Calculated properties

* the reaction H2O* + O* → 2 OH* on Cu(111): harmonic transition-state theory on rev-vdW-DF2 (remark: this method missed its lab check on barriers; a lower minimum lies just before the saddle) log10 of the forward rate constant in s⁻¹ (200 °C, per site at unit coverages) 13.0, log10 of the forward rate constant in s⁻¹ (300 °C, per site at unit coverages) 12.9, log10 of the forward rate constant in s⁻¹ (400 °C, per site at unit coverages) 12.6
* formation of surface-bound C6H6 and O from adsorbed cyclo[CH(O)CHCHCHCHCH] on Rh(111): harmonic transition-state theory on rev-vdW-DF2 (remark: this method missed its lab check on barriers) log10 of the forward rate constant in s⁻¹ (200 °C) 5.9, log10 of the forward rate constant in s⁻¹ (300 °C) 7.1, log10 of the forward rate constant in s⁻¹ (400 °C) 8.0, log10 of the backward rate constant in s⁻¹ (300 °C, per site at unit coverages) -2.0
* surface reaction CH3CHCHC(ads) → CH2CHCHC(ads) + H(ads) on C49-TiSi2(021) with Si termination (lattice parameters a < c < b): harmonic transition-state theory on RPBE//rev-vdW-DF2 log10 of the forward rate constant in s⁻¹ (200 °C) 0.4, log10 of the forward rate constant in s⁻¹ (300 °C) 2.6, log10 of the forward rate constant in s⁻¹ (400 °C) 4.2, log10 of the backward rate constant in s⁻¹ (300 °C, per site at unit coverages) 4.5
* reaction Ru(cymene)(chd)* + O* → Ru(cymene)* + cyclo[CH(O)CH2CH2CHCHCH]* on Ru(10-15), chd: 1,3-cyclohexadiene, cymene: p-cymene: harmonic transition-state theory on RPBE//rev-vdW-DF2 (remark: the barrier may be far too high, as the path may not begin at the reactant's lowest pose) log10 of the forward rate constant in s⁻¹ (200 °C, per site at unit coverages) -16.9, log10 of the forward rate constant in s⁻¹ (300 °C, per site at unit coverages) -11.6, log10 of the forward rate constant in s⁻¹ (400 °C, per site at unit coverages) -7.9, log10 of the backward rate constant in s⁻¹ (300 °C, per site at unit coverages) -5.1
* reaction Mo(CH2CHCH2)Cp(CO)2* → Mo(CH2CHCH)Cp(CO)2* + H* on Mo(110) precovered with 1.1 (Cp) per nm², slab area 1.75 × 10⁻¹⁴ cm² per cell: harmonic transition-state theory on RPBE//rev-vdW-DF2 (remark: it may split as it lands; may be too fast, as any rise to the separated fragments isn't counted) log10 of the forward rate constant in s⁻¹ (200 °C) 7.6, log10 of the forward rate constant in s⁻¹ (300 °C) 8.6, log10 of the forward rate constant in s⁻¹ (400 °C) 9.3
* reaction Ir(EtCp)(chd)* → Ir(chd)* + (EtCp)* on Ir(211), chd: 1,3-cyclohexadiene: harmonic transition-state theory on r2SCAN+rVV10//rev-vdW-DF2 (remark: the same calculation in rev-vdW-DF2 missed its lab check on barriers) log10 of the forward rate constant in s⁻¹ (200 °C) 11.9, log10 of the forward rate constant in s⁻¹ (300 °C) 12.1, log10 of the forward rate constant in s⁻¹ (400 °C) 12.3, log10 of the backward rate constant in s⁻¹ (300 °C, per site at unit coverages) -0.8, log10 of the reaction probability per collision from the gas (300 °C) 0.0
* Al–ligand bond cleavage in Al(N(CH3)2)2* yielding Al(N(CH3)2)* and N(CH3)2* on the Al/Ni-terminated NiAl(110) slab: harmonic transition-state theory on optB88-vdW//rev-vdW-DF2 (remark: the same calculation in rev-vdW-DF2 missed its lab check on barriers) log10 of the forward rate constant in s⁻¹ (200 °C) 2.3, log10 of the forward rate constant in s⁻¹ (300 °C) 4.3, log10 of the forward rate constant in s⁻¹ (400 °C) 5.7, log10 of the backward rate constant in s⁻¹ (300 °C, per site at unit coverages) 9.9
* Al(CH3)2Cl* + ScI3* -> Al(CH3)2ClI* + ScI2* on Al/Sc-terminated Al3Sc (111): harmonic transition-state theory on RPBE//rev-vdW-DF2 (remark: only an estimate, as no saddle converged) log10 of the forward rate constant in s⁻¹ (200 °C, per site at unit coverages) -4.4, log10 of the forward rate constant in s⁻¹ (300 °C, per site at unit coverages) -1.6, log10 of the forward rate constant in s⁻¹ (400 °C, per site at unit coverages) 0.5, log10 of the backward rate constant in s⁻¹ (300 °C, per site at unit coverages) 5.9
* I atom transfer from adsorbed NbI4 to the Si-terminated NbSi2(10-12) surface, leaving NbI3*: harmonic transition-state theory on rev-vdW-DF2 (remark: this method missed its lab check on barriers; the surface itself rearranges) log10 of the forward rate constant in s⁻¹ (200 °C) 10.4, log10 of the forward rate constant in s⁻¹ (300 °C) 10.8, log10 of the forward rate constant in s⁻¹ (400 °C) 11.1, log10 of the backward rate constant in s⁻¹ (300 °C, per site at unit coverages) 7.2